First-principles data

V₄Rh₄Co intermetallic (space group I4/mmm, no. 139), Pd_Rh center, 1 of 12 replaced; PET-OMat-S (machine-learned potential); substitution energy 0.39 eV
cubic Mg₂Si, Ir_Mg center, 1 of 32 replaced; PET-OMat-S (machine-learned potential); substitution energy 0.60 eV
trirutile-type NiTa₂O₆, Mg_Ni center, 1 of 4 replaced; PBEsol; substitution energy -4.71 eV
SrMg₆Ga₂ intermetallic (space group P4/mmm, no. 123), Cd_Mg center (site 1 of 3), 1 of 24 replaced; r2SCAN; substitution energy -0.32 eV
AlB2-type YB₂, Pd_Y center, 1 of 18 replaced; PBEsol (remark: doubtful); substitution energy 1.92 eV
delafossite CuInO₂ (space group R3̄m, no. 166), Gd_In center, 1 of 7 replaced; r2SCAN; substitution energy -4.35 eV
Au₂Cu₃ intermetallic (space group P4/m, no. 83), Pt_Au center, 1 of 12 replaced; r2SCAN; substitution energy -0.45 eV
TiGeO₄ (space group Pmmm, no. 47), Ga_Ti center (site 1 of 2), 1 of 8 replaced; r2SCAN; substitution energy 5.80 eV
Pt₇Cu₂ intermetallic (space group P3̄1m, no. 162), Fe_Cu center, 1 of 6 replaced; PET-OMat-S (machine-learned potential); substitution energy -0.38 eV
SrSnSeTe (space group Pmm2, no. 25), Ag_Sr center, 1 of 8 replaced; HSE06 (remark: doubtful: it includes the strain energy of another functional's geometry); substitution energy 4.14 eV
La2TiIr4Ge3 (space group C222), Co substituting for Ir (site 1 of 3), 1 in 12; HSE06 (remark: doubtful: it includes the strain energy of another functional's geometry); substitution energy 1.46 eV
alpha-Si₃N₄ (space group P31c, no. 159), Zn_Si center (site 1 of 2), 1 of 12 replaced; SCAN (remark: doubtful: it includes the strain energy of another functional's geometry); substitution energy 6.63 eV
ordered Sc₀.₇₅In₀.₂₅N (space group Pmmn, no. 59), Sn_Sc center (site 2 of 3), 1 of 12 replaced; LDA (remark: doubtful: it includes the strain energy of another functional's geometry); substitution energy 4.79 eV
Sb₈Te₃ (space group C2/m, no. 12), I_Te center (6-fold site), 1 of 9 replaced; LDA (remark: doubtful: it includes the strain energy of another functional's geometry); substitution energy -0.50 eV
SrMg2Sn4 (space group P-1), Ga substituting for Sn (site 4 of 4), 1 in 16; r²SCAN+SOC (remark: doubtful: it includes the strain energy of another functional's geometry); substitution energy -0.11 eV
Y₄AsP₂Se (space group P2/m, no. 10), Te_Se center, 1 of 4 replaced; rev-vdW-DF2 (remark: doubtful: it includes the strain energy of another functional's geometry); substitution energy 1.27 eV
Mg₃TaPd₄ intermetallic (space group P4/mmm, no. 123), Nb_Ta center, 1 of 4 replaced; SevenNet-0 (machine-learned potential); substitution energy -0.10 eV
Cr3Si-type Nb₃Pt, Cr_Nb center, 1 of 24 replaced; r2SCAN; substitution energy 0.57 eV
ZnTe (space group F-43m), Pt substituting for Zn, 1 in 16; PBEsol (remark: doubtful); substitution energy 1.60 eV
Ni₆BSi₂ (space group P31m, no. 157), Ge_Si center, 1 of 6 replaced; optB88-vdW (remark: doubtful: it includes the strain energy of another functional's geometry); substitution energy 0.63 eV
In₄Ga₃P₆As (space group Imm2, no. 44), Sn_P center (site 6 of 6), 1 of 12 replaced; r²SCAN+SOC (remark: doubtful: it includes the strain energy of another functional's geometry); substitution energy 1.82 eV
L12 PdCu₃, Au_Pd center, 1 of 8 replaced; AM05 (remark: doubtful: it includes the strain energy of another functional's geometry); substitution energy 0.10 eV
Sr2Pd4P3Sb (space group P-4m2), Cd substituting for Sb, 1 in 4; WC (remark: doubtful: it includes the strain energy of another functional's geometry); substitution energy 0.32 eV
SrCaPd₄Sn₂ intermetallic (space group P6̄m2, no. 187), Ba_Ca center, 1 of 4 replaced; PBEsol; substitution energy 0.56 eV
PtSi2 (space group Fm-3m), Zn substituting for Pt, 1 in 16; LDA (remark: doubtful: it includes the strain energy of another functional's geometry); substitution energy 3.42 eV
strontium calcium antimonide (SrCa₈Sb₆) (space group R3̄, no. 148), Se_Sb center, 1 of 12 replaced; HSE06 (remark: doubtful: it includes the strain energy of another functional's geometry); substitution energy -0.52 eV
indium gallium aluminum arsenide (In₃Ga₂Al₃As₈) (space group Cm, no. 8), Sn_Ga center (site 1 of 2), 1 of 6 replaced; r²SCAN+rVV10 (remark: doubtful: it includes the strain energy of another functional's geometry); substitution energy 1.22 eV
calcium rhodium nitride (CaRhN) (space group P4₂/mmc, no. 131), Al_Rh center, 1 of 8 replaced; r2SCAN; substitution energy -0.58 eV
CuAs7PS7Br (space group P21/c), Se substituting for Br, 1 in 4; MACE-MPA-0+D3(BJ) (machine-learned potential); substitution energy 1.24 eV
In4Al3P2As5 (space group Cm), Sn substituting for As (site 1 of 5), 1 in 15; LDA (remark: doubtful: it includes the strain energy of another functional's geometry); substitution energy 1.84 eV
yttrium copper fluoride (YCuF₆) (space group R3̄, no. 148), Ag_Cu center, 1 of 4 replaced; PBEsol; substitution energy 1.87 eV
ordered Si₀.₅Sn₀.₅ (space group Cm, no. 8), Al_Sn center (site 5 of 5), 1 of 15 replaced; r2SCAN (remark: doubtful); substitution energy 0.16 eV